Simulation summary

Task: estimate the rVV10 result for HfSn$_4$S$_6$Se$_4$ [P3m1, #156] ((0001) plane strained biaxially by -0.75%).
Answer: E$_{strain}$ 1.104 meV per atom and mean in-plane stress (negative in compression) -0.970 GPa